Formula  Symmetry  Theory  Average volume per atom [Å^3/atom]
ordered PbHgS0.5Se1.5  R3m, no. 160  PET-OMat-S (machine-learned potential)  34.0